DFT results

Sr3WN3 [Cmcm, orthorhombic]; r2SCAN; ⟨q_Bader⟩(Sr) 1.37 e; ⟨q_Bader⟩(W) 1.08 e; ⟨q_Bader⟩(N) -1.73 e
TiPd2Au6 [C2/m]; r2SCAN; ⟨q_Bader⟩(Ti) 1.64 e; ⟨q_Bader⟩(Pd) -0.14 e; ⟨q_Bader⟩(Au) -0.23 e